r2SCAN meta-GGA predicts that monoclinic Sn2PbSiO8 (C2/m) has a hole mass (harmonic mean over directions) of 1.617 m_e, a shear modulus (Hill average) of 101.0 GPa, a Young's modulus (Hill average) of 259.5 GPa, a Poisson's ratio (Hill average) of 0.285, a longitudinal speed of sound in a polycrystal of 6.760 km/s and a transverse speed of sound in a polycrystal of 3.706 km/s.
r2SCAN meta-GGA gives orthorhombic YGaBAs3 (C222_1) (remark: doubtful) a hole mass (harmonic mean over directions) of 0.229 m_e.